alpha-OSn, interstitial Ag (Ag_i)
functional: r²SCAN+rVV10
Bader charge of the Ag atom in charge state +1: -0.18 e

HfO2 (Pca21), interstitial Ag
functional: r2SCAN meta-GGA
remark: this charge state isn't settled
Bader charge of the Ag atom in charge state -3: -0.50 e

orthorhombic perovskite O3PbZr (Pbam), Ag dopant on a Pb site (Ag_Pb), 4h Wyckoff site, 8 O neighbours, mean distance 2.73 Å
functional: r2SCAN meta-GGA
Bader charge of the Ag atom in charge state +1: 1.11 e
Bader charge of the Ag atom in charge state -1: 0.64 e
Bader charge of the Ag atom in charge state -3: -0.33 e

Ag(111) with an adatom, added Ag atom (originally bonded to 3 Ag), 1.80 nm² cell
functional: r²SCAN+rVV10
Bader atomic charge of Ag: 0.02 e
shortest silver–surface bond length: 2.71 angstrom

GeSi3 (P-4m2), Ag on Si's site, an ordered alloy, on the 2g site with 2 Si + 2 Ge neighbours at a mean 2.38 Å
functional: r2SCAN meta-GGA
remark: may be far off, from a poor partition
Bader charge of the Ag atom in charge state 0: -0.37 e
Bader charge of the Ag atom in charge state -1: -0.39 e

zinc-blende Ge0.5Si0.5 (F-43m), Ag dopant on a Si site (Ag_Si)
functional: r2SCAN meta-GGA
Bader charge of the Ag atom in charge state 0: -0.23 e
Bader charge of the Ag atom in charge state -1: -0.28 e
Bader charge of the Ag atom in charge state -2: -0.31 e